Cs2LiAlCl6 (Fm-3m), at 0.5 GPa by PBEsol => lowest optical phonon at the zone centre (negative if imaginary) 60.78 cm⁻¹, mean electronic relative permittivity 3.174, long-wavelength refractive index (mean over directions) 1.782, birefringence (extraordinary less ordinary index) 0.000
1T-TiS2 (P-3m1), +1% uniaxial strain along [11-20] by r2SCAN+D3(BJ) => energy relative to the unstrained cell 0.857 meV/atom, uniaxial stress, positive in tension 1.458 GPa